Within PBEsol on HSE06 geometries, Na on Ga's site in wurtzite GaN (P63mc) (charge 0, spin 1, about Cs symmetry, nucleus: Na with 4 N at 2.18 to 2.25 Å, part of the defect, 2.25 Å from the atom with the most spin) is found to have a ²³Na quadrupolar coupling constant C$_Q$ of -3.59 MHz and a site spin magnetisation (Voronoi-cell integration) of 0.038 electrons.
A sodium-on-gallium substitution in beta-gallium oxide (No. 12) (charge -1, spin 1/2, on the Ga site with 6 O at a mean 2.00 Å, about C1 symmetry, nucleus: Na with 6 O at 2.11 to 2.28 Å, part of the defect, 2.28 Å from the atom with the most spin) was studied in DD-PBE0 on HSE06 geometries, where its ²³Na quadrupolar coupling constant C$_Q$ equals 4.29 MHz and its site spin magnetisation (Voronoi-cell integration) equals 0.004 electrons.